Computed values

Calculations on Rb2PtSe2 in Immm ((100) in-plane biaxial strain of +3.6%) with SOGGA yield a volume per atom of 30.1 Å³/atom.
With DFT-PBEsol, we obtain for MgCuTeF in P4/nmm an elastic stiffness constant C33 of 111.4 GPa, an elastic stiffness constant C44 of 9.92 GPa, a Poisson's ratio (Hill) of 0.417, a polycrystalline longitudinal sound velocity of 3.867 km/s, a transverse wave speed c_T in a polycrystalline solid of 1.460 km/s and a Debye characteristic temperature from elastic data of 194.2 K.
With hybrid DFT (HSE06), we obtain for In3GaAlSb5 in Imm2 a calculated E_g (direct) of 0.642 eV.
Calculations on CsZnSbBr4Cl2 in C2 with SCAN+rVV10 yield a hole effective mass (harmonic mean over directions) of 4.447 mₑ and an energy relative to the composition-weighted average of CsZnSbCl6 and CsZnSbBr6 in their P312 forms of -2.999 meV atom⁻¹.
Calculations on zirconium monoxide (ZrO) in Fm-3m (same cell size and shape as ZrC) with LAK yield an average DOS within approximately ±0.2 eV of the Fermi level of 0.549 states/eV per atom and a Fermi velocity averaged over the Fermi surface of 6.666 10⁵ m/s.
With DFT-PBEsol, we obtain for Si5C in I-4m2 (under biaxial strain of +2.25% in the (001) plane, other dimensions fixed) an average DOS within approximately ±0.2 eV of the Fermi level of 0.053 states/eV per atom, an E(ε) − E(0) of 12.65 meV atom⁻¹ and an average in-plane stress (σ_xx + σ_yy)/2 (tensile > 0) of 5.343 GPa.
Calculations on Ta2Nb3V in R-3m with DFT-PBEsol yield a heat of formation of 0.09 eV per atom.
With DFT (r2SCAN), we obtain for tantalum arsenide (TaAs) in Immm an average DOS within approximately ±0.2 eV of the Fermi level of 0.494 states/eV per atom, a Fermi velocity averaged over the Fermi surface of 5.167 10⁵ m/s, a free-carrier plasma energy averaged over all directions of 4.827 eV and a (ρλ)_avg over directions of 12.45 10⁻¹⁶ Ω m².
With r2SCAN+SOC, we obtain for In2Al3N3P2 in R3m an average DOS within approximately ±0.2 eV of the Fermi level of 0.062 states/eV per atom.
With RPA@r2SCAN, we obtain for AlSbSiS in P3m1 a heat of formation of -0.49 eV per atom.
Calculations on Na3TaSSe3 in R3m with hybrid DFT (HSE06) yield a calculated energy gap of 3.74 eV.
With SOGGA, we obtain for CoPt2Cu3 in Cmcm a heat of formation of -0.02 eV per atom.